Simulation summary

According to r²SCAN+rVV10, a surface Si atom (bonded to 3 Co and 3 Si, and to C of the adsorbate; level with the adsorbate-free surface's top heavy atom) beside intact adsorbed CH3 on bare CoSi2(111), ending in a Si-Co-Si trilayer (coverage 0.91 per nm²) has an interatomic distance between bonded Si and Co atoms of 2.32 Å, a shortest Si–Si bond length of 2.58 Å, a d_max(Si–Si) of 2.59 Å and a silicon–carbon bond distance to the adsorbate of 1.89 Å.